Computed values

| compound | case | method | remark | transition level above valence band of GaN (+1/0) [eV] | transition level below conduction band of GaN (+1/0) [eV] | transition level above valence band of amorphous SiO2 (+1/0) [eV] | transition level below conduction band of amorphous SiO2 (+1/0) [eV] |
|---|---|---|---|---|---|---|---|
| a Ga vacancy near the interface of SiO2 on the polar faces of GaN | 3.9 Å into the GaN from interface 2, the N face, (000-1), of GaN against SiO2, at a site bonded to 4 N | HSE06 | one site in one model; a metastable level; the defect moves or rebonds away from this site; this method missed its lab check | 0.83 | 2.38 | 1.90 | 5.57 |